Computed values

Within DFT (r2SCAN), a neutral O interstitial in Na3OCl in Pm-3m (40-atom cell) is found to have a greatest distance moved by any host atom of 0.411 angstrom.
The (100) surface of anatase HfO2 (8.0 Å thick layer) was studied in DFT (r2SCAN), where its mean nearest-neighbor separation equals 1.981 angstrom, its extent of the slab's atomic coordinates along the surface normal equals 6.210 angstrom and its minimum nearest-neighbour distance equals 1.925 angstrom.
The (010) surface of orthorhombic WMo in #65 (9.0 Å thick layer) was studied in DFT (PBEsol) (remark: doubtful: it includes the strain energy of another functional's geometry), where its surface energy γ equals 3.49 J/m2.
Within DFT (PBEsol), a V_Cr^× center in A15 Cr3Ge (Cr-rich environment, 32 atoms per supercell) is found to have a formation energy E_f of 1.94 eV.
The (110) surface of B2 NiMn in #221 (6.1 Å thick layer) was studied in DFT (PBEsol), where its electronic density of states near the Fermi level (within about 0.2 eV) equals 0.784 states/eV per atom, its spin polarisation in the vicinity of the Fermi level equals -14.05 % and its largest single-site spin moment (m_max) equals 3.671 Bohr magnetons.
The (101) surface of LaMn2Ge2 in I4/mmm (11.3 Å film) was studied in DFT (PBE), where its electronic density of states near the Fermi level (within about 0.2 eV) equals 0.729 states/eV per atom, its spin polarisation in the vicinity of the Fermi level equals -24.04 % and its largest single-site spin moment (m_max) equals 3.260 Bohr magnetons.
Within TPSS, a neutral Se vacancy (next to 3 Ta) in TaWS2Se2 in P3m1 (24-atom cell) is found to have an electronic density of states near the Fermi level (within about 0.4 eV) of 0.200 states/eV per atom.
The (0001) surface of D019 Ti3Sn in P63/mmc (7.0 Å film) was studied in DFT (LDA), where its calculated electronic band gap equals 0.00 eV.